DFT (r2SCAN) predicts that MgAg5Au6 (Cmmm, orthorhombic) has an enthalpy of formation of -0.17 eV per atom.
r2SCAN+rVV10 gives KAgZrSe3 (Cmcm, orthorhombic) an enthalpy of formation of -1.23 eV per atom.
DFT (r2SCAN) predicts that Li15Au4 (I-43d, cubic) has an enthalpy of formation of -0.34 eV per atom.
r2SCAN+U gives PbMnOsO6 (P-31c, trigonal) an enthalpy of formation of -1.46 eV per atom.